Simulation summary

[r2SCAN+D4] RhSe3 (C2/m): density = 6.03 g/cm³, energy above competing phases = 104 meV/atom, states at Fermi level = 0.20 per eV per atom